Simulation summary

Compound & Case & Method & Remark & Result \\
\hline
Sb substituted at the Zr position in non-crystalline Zr$_{61}$Ni$_{39}$ & mean over sites & RPBE on r2SCAN geometries & not checked against measurements; a learned potential made the glass; only 2 sites gave a value & E$_f$ of the substitutional defect relative to bulk Sb and bulk Zr -0.60 eV \\
Na substituted at the Ta position in non-crystalline Ru$_{50}$Ta$_{50}$ & mean over sites & r²SCAN & not checked against measurements; a learned potential made the glass; only 2 sites gave a value & E$_f$ of the substitutional defect relative to bulk Na and bulk Ta 2.67 eV \\
In_Ni defect 0.2 Å beneath the Al/Ni-terminated (110) surface of NiAl & In relaxes off the site & BEEF-vdW on rescaled rev-vdW-DF2 geometries & the same calculation in rev-vdW-DF2 missed its lab check on pure metals & E$_{sub}$ (In from InH$_3$(g) − 3/2 H$_2$(g), Ni to FM bulk Ni) -1.63 eV; segregation energy E$_{seg}$ with respect to the same type of site at a depth of 4.2 Å (negative if this site is favoured) -2.94 eV \\
Cl in place of one Ni atom 4.4 Å below the Ni-terminated δ-Ni2Si(100) surface & axes b < a < c & BEEF-vdW on rescaled rev-vdW-DF2 geometries & the same calculation in rev-vdW-DF2 missed its lab check on pure metals; the clean slab may be magnetic; metastable, as a structure with a displaced host atom lies lower & E$_{sub}$ (Cl from HCl(g) − ½ H$_2$(g), Ni to FM bulk Ni) 5.22 eV \\
single C dopant replacing a host atom 1.8 Å under the Rh(100) surface & C relaxes off the site & RPBE on rescaled rev-vdW-DF2 geometries & the same calculation in rev-vdW-DF2 missed its lab check on pure metals & ΔE$_{sub}$ for C replacing Rh, with μ(C) = E(CH$_4$, gas) − 2 E(H$_2$, gas) and μ(Rh) = E(solid Rh) per atom 2.17 eV; segregation energy E$_{seg}$ with respect to the same type of site at a depth of 3.7 Å (negative if this site is favoured) -1.46 eV \\
N in place of one Si atom 2.7 Å below the Si-terminated IrSi(011) surface & axes b < a < c, N relaxes off the site & BEEF-vdW on rescaled rev-vdW-DF2 geometries & the same calculation in rev-vdW-DF2 missed its lab check on pure metals & E$_{form}$(N_Si) with respect to NH$_3$(g) − 3/2 H$_2$(g) and solid Si 4.55 eV; segregation energy E$_{seg}$ with respect to the same type of site at a depth of 4.5 Å (negative if this site is favoured) -0.64 eV \\
single Mg dopant replacing a host atom 2.2 Å under the Nb(110) surface & - & r2SCAN+rVV10 on rescaled rev-vdW-DF2 geometries & the same calculation in rev-vdW-DF2 missed its lab check on pure metals & E$_{sub}$ (Mg replacing Nb, solid Mg and Nb as references) 1.10 eV; segregation energy E$_{seg}$ with respect to the same type of site at a depth of 4.6 Å (negative if this site is favoured) 0.27 eV \\
In_Si defect 4.4 Å beneath the Co/Si-terminated (100) surface of CoSi & - & RPBE on rescaled rev-vdW-DF2 geometries & the same calculation in rev-vdW-DF2 missed its lab check on pure metals; the clean slab may be magnetic & E$_{form}$(In_Si) with respect to InH$_3$(g) − 3/2 H$_2$(g) and solid Si 1.00 eV \\